compound & theory & remark & migration barrier of the Ta interstitial or interstitialcy (along [1-10]) [eV] & migration barrier of the Ta interstitial or interstitialcy (along [11-4]) [eV] \\
\hline
Ta in fcc Cu: grain-boundary diffusion, Σ9 (221)[1-10] symmetric tilt & RPBE & the same calculation in r2SCAN missed its lab check; may depend on the cell's width & 0.62 & 0.91 \\